formula	space group	system	theory	remark	result	measured
MnGa2SbO8	Cmmm	neutral Ga vacancy, 24-atom cell, from the pure elements	r2SCAN+rVV10	-	formation energy 10.6 eV	-
BeZn4S5	R3m	-	r2SCAN	-	average volume per atom 19 Å^3/atom	-
Al$_2$TeSe	-	sheet	WC	-	electron affinity χ 3.5 eV	-
Ag$_2$SnSbTe$_4$	P2/m	Sb-site Pb, substitution level 1/4	PBEsol	-	ΔE$_{sub}$ -0.3 eV	-
Ag$_8$In$_2$Sn	P-1	-	HSE06	-	N(E) within ~0.4 eV of E$_F$ 0.237 states/eV per atom	-
CaMg5Pt6	Cmmm	-	PET-MAD-S 1.6 (machine-learned potential)	-	lowest optical phonon frequency at Γ (imaginary shown as negative) 68.71 cm-1	-
Cu$_3$SbSe$_4$	Pmn2$_1$	-	HSE06	-	N(E) within ~0.4 eV of E$_F$ 0.086 states/eV per atom	-
MgY$_2$Zn$_3$	P-3m1	Y-site Ti (site 3 of 3), substitution level 1/12	PBEsol	-	ΔE$_{sub}$ 0.8 eV	-
Pd2NiSn4	R-3m	-	PET-OMat-S (machine-learned potential)	-	average volume per atom 21 Å^3/atom	-
Mn$_3$CoAl$_4$	P4/mmm	Al-site Ge (12-fold site), substitution level 1/16	r2SCAN	-	ΔE$_{sub}$ 0.6 eV	-
manganese aluminium boride MAB phase	-	Mn-site W, substitution level 1/10	LDA	-	N(E) within ~0.4 eV of E$_F$ 0.651 states/eV per atom; spin polarization ratio near the Fermi energy 12.48 %; M$_{tot}$ per cell 2.706 μB; maximum local spin moment 0.450 μB	-
Mo$_3$Co	Pm-3n	-	MS1	-	N(E) within ~0.4 eV of E$_F$ 0.864 states/eV per atom; spin polarization ratio near the Fermi energy -17.36 %; maximum local spin moment 1.459 μB	-
V3Au2	I4/mmm	neutral V-on-Au antisite, 25-atom cell, Au-rich	PBEsol	-	formation energy 0.9 eV	-
SrCoZnP(101)	P4/nmm	film thickness 3.5 Å	HSEsol	-	spin polarization ratio near the Fermi energy 26.08 %; maximum local spin moment 1.284 μB	-
Ca$_3$Zn$_2$Ge$_4$	C2/m	-	r2SCAN+SOC	doubtful: it includes the strain energy of another functional's geometry	formation energy from the elements -0.6 eV atom⁻¹	-
Ni$_3$AuZn$_2$	P4/mmm	-	PBEsol	-	average volume per atom 12 Å^3/atom	-
Nb$_3$WMn$_8$	P3m1	-	r2SCAN	-	a 4.758 Å; c-axis lattice parameter 7.780 Å	-
Sr2PtIn6	P-3m1	-	r2SCAN	-	a 6.618 Å; c-axis lattice parameter 6.215 Å; ρ 7.461 g/cm3; mean nearest-neighbour distance 2.910 Å; shortest nearest-neighbor distance 2.762 Å	-
Mn$_4$Ir$_7$Ge$_6$	Im-3m	Mn-site Mg, substitution level 1/8	HSE06	not the ground state	N(E) within ~0.4 eV of E$_F$ 0.276 states/eV per atom; spin polarization ratio near the Fermi energy 48.71 %; M$_{tot}$ per cell 33.24 μB; maximum local spin moment 4.446 μB	-
UPd2Ge2	I4/mmm	(100) surface, 4.1 Å film	LDA	not the ground state	N(E) within ~0.2 eV of E$_F$ 2.156 states/eV per atom; spin polarization ratio near the Fermi energy 67.85 %	-
InGaZnO$_4$ (indium gallium zinc oxide)	Cmcm	Ga-site Pb, substitution level 1/4	HSE06	doubtful	calculated widest gap in the density of states around E$_F$ 1.440 eV	undoped InGaZnO4 (R-3m): band gap 3.5 eV (single crystal)
Rb$_3$NbSeTe$_3$	R3m	neutral Nb monovacancy, 32-atom supercell, referenced to the pure elements	r2SCAN	-	formation energy 3.4 eV	-
W$_2$SeTe$_3$	Pm	-	rVV10	-	average volume per atom 26 Å^3/atom	-
AuCuF$_6$(11-20)	R-3	film thickness 10.6 Å	rVV10	-	VBM depth below vacuum 8.6 eV	-